Calculated properties

orthorhombic BeZr [#63] by r2SCAN -> ρ$_{calc}$ 5.12 g/cm^3, energy relative to the most stable decomposition products 64 meV atom⁻¹, E$_{coh}$ 4.83 eV atom⁻¹, total density of states (TDOS) at E$_{F}$ 0.74 per eV per atom
monoclinic BaScO$_{3}$H [#6] by r2SCAN -> ρ$_{calc}$ 5.07 g/cm^3, energy relative to the most stable decomposition products 86 meV atom⁻¹, E$_{coh}$ 5.64 eV atom⁻¹
orthorhombic WCu$_{2}$Se$_{4}$ [#28] by r²SCAN+D4 -> ρ$_{calc}$ 6.13 g/cm^3, energy relative to the most stable decomposition products 18 meV atom⁻¹
orthorhombic Ta$_{2}$CsO$_{5}$F [#74] by r²SCAN+rVV10 -> ρ$_{calc}$ 6.81 g/cm^3, energy relative to the most stable decomposition products 53 meV atom⁻¹, E$_{coh}$ 6.71 eV atom⁻¹
cubic CdHgZr [#216] by r2SCAN -> ρ$_{calc}$ 9.47 g/cm^3, energy relative to the most stable decomposition products 135 meV atom⁻¹, E$_{coh}$ 2.46 eV atom⁻¹
tetragonal CsAsO$_{2}$ [#82] by r2SCAN -> ρ$_{calc}$ 4.16 g/cm^3, energy relative to the most stable decomposition products -8 meV atom⁻¹, E$_{coh}$ 3.93 eV atom⁻¹
Hf2InC MAX phase [P63/mmc] by r2SCAN -> ρ$_{calc}$ 11.42 g/cm^3, energy relative to the most stable decomposition products -36 meV atom⁻¹, E$_{coh}$ 6.50 eV atom⁻¹, total density of states (TDOS) at E$_{F}$ 0.23 per eV per atom; vs experimental value: density 11.57 g/cm³ (theoretical density from lattice parameters)
AlB2-type ScB2 [P6/mmm] by r2SCAN -> ρ$_{calc}$ 3.67 g/cm^3, energy relative to the most stable decomposition products -465 meV atom⁻¹, E$_{coh}$ 6.36 eV atom⁻¹, total density of states (TDOS) at E$_{F}$ 0.28 per eV per atom; vs experimental value: density 3.667 g/cm³ (X-ray density)
hexagonal Ru$_{3}$ThSi$_{2}$ [#191] by r2SCAN -> ρ$_{calc}$ 10.00 g/cm^3, energy relative to the most stable decomposition products 56 meV atom⁻¹, E$_{coh}$ 6.47 eV atom⁻¹, total density of states (TDOS) at E$_{F}$ 0.52 per eV per atom
MgCdSn2P4 [I-4] by r2SCAN -> ρ$_{calc}$ 4.09 g/cm^3, energy relative to the most stable decomposition products -1 meV atom⁻¹, E$_{coh}$ 3.15 eV atom⁻¹
orthorhombic HfLiKTe$_{3}$ [#62] by r2SCAN -> ρ$_{calc}$ 5.30 g/cm^3, energy relative to the most stable decomposition products -7 meV atom⁻¹, E$_{coh}$ 3.75 eV atom⁻¹
orthorhombic Ba$_{2}$GeBr [#62] by r²SCAN+rVV10 -> ρ$_{calc}$ 5.08 g/cm^3, E$_{coh}$ 3.83 eV atom⁻¹, total density of states (TDOS) at E$_{F}$ 0.305 per eV per atom
trigonal RhLiCs$_{2}$Br$_{6}$ [#164] by r²SCAN+rVV10 -> ρ$_{calc}$ 4.70 g/cm^3, energy relative to the most stable decomposition products -19 meV atom⁻¹, E$_{coh}$ 3.24 eV atom⁻¹
MgCoH3 [Pm-3m] by PBEsol -> ρ$_{calc}$ 4.12 g/cm^3, total density of states (TDOS) at E$_{F}$ 0.19 per eV per atom
KMo3O9 [C2/m] by r²SCAN+U -> ρ$_{calc}$ 5.06 g/cm^3, energy relative to the most stable decomposition products 153 meV atom⁻¹
tetragonal SnHgAg$_{2}$Te$_{4}$ [#121] by r²SCAN+rVV10 -> ρ$_{calc}$ 7.38 g/cm^3, energy relative to the most stable decomposition products 93 meV atom⁻¹, E$_{coh}$ 2.64 eV atom⁻¹